{"formula": "Sc2TiO5", "sg": "Cmc21", "case": "(100) surface, ending in Sc2TiO5 over Sc2TiO5", "xc": "r2SCAN", "outward relaxation of surface Sc atoms relative to the slab center [angstrom]": -0.07, "outward relaxation of surface Ti atoms relative to the slab center [angstrom]": -0.20}
{"formula": "TbOCl", "sg": "P4/nmm", "case": "(001) surface, ending in Cl over Tb", "xc": "r2SCAN", "outward relaxation of surface Cl atoms relative to the slab center [angstrom]": 0.09}
{"formula": "Ca2B2O5", "sg": "P21/c", "case": "(10-3) surface, ending in O (out of CaBO4) over CaBO, CaBO3 (out of CaBO4) and CaBO4", "xc": "r2SCAN", "outward relaxation of surface O atoms relative to the slab center [angstrom]": 0.07}
{"formula": "Y2MgCu2", "sg": "P4/mbm", "case": "(100) surface, ending in Y over Cu", "xc": "r2SCAN", "outward relaxation of surface Y atoms relative to the slab center [angstrom]": -0.14}
{"formula": "In2Bi2Te5", "sg": "P-3m1", "case": "(10-11) surface plane, Te termination above Te, Bi, In and Te", "xc": "r2SCAN+rVV10", "outward relaxation of surface Te atoms relative to the slab center [angstrom]": -0.31}
{"formula": "Zn3Ru", "sg": "I4/mmm", "case": "(101) surface plane, a half layer of Zn termination above Zn, Zn and Ru", "xc": "r2SCAN", "outward relaxation of surface Zn atoms relative to the slab center [angstrom]": -0.07}
{"formula": "YGa", "sg": "Cmcm", "case": "(010) surface, ending in Y over Ga", "xc": "r2SCAN", "outward relaxation of surface Y atoms relative to the slab center [angstrom]": -0.11}
{"formula": "Ba2ZnGe2O7", "sg": "P-421m", "case": "(101) surface, ending in O (out of GeO) over Ba, 2 O, Ge (out of GeO) and ZnO", "xc": "r2SCAN", "outward relaxation of surface O atoms relative to the slab center [angstrom]": -0.11}
{"formula": "Nb5HfC4", "sg": "C2/m", "case": "(20-1) surface plane, a half layer of Nb termination above Nb and 2 C", "xc": "r2SCAN", "outward relaxation of surface Nb atoms relative to the slab center [angstrom]": -0.26}
{"formula": "alpha-quartz germanium dioxide", "case": "(01-11) surface plane, O termination above GeO", "xc": "r2SCAN", "outward relaxation of surface O atoms relative to the slab center [angstrom]": -0.11}
{"formula": "Rh2MnZr", "sg": "P4/mmm", "case": "(111) surface plane, Rh2MnZr termination above Rh2MnZr", "xc": "r2SCAN", "outward relaxation of surface Zr atoms relative to the slab center [angstrom]": 0.01, "outward relaxation of surface Mn atoms relative to the slab center [angstrom]": 0.02, "outward relaxation of surface Rh atoms relative to the slab center [angstrom]": -0.15}
{"formula": "Hg4MgS5", "sg": "I-4m2", "case": "(1110) surface plane, Hg4MgS5 termination above Hg4MgS5", "xc": "r2SCAN+rVV10", "outward relaxation of surface S atoms relative to the slab center [angstrom]": 0.17, "outward relaxation of surface Mg atoms relative to the slab center [angstrom]": -0.47}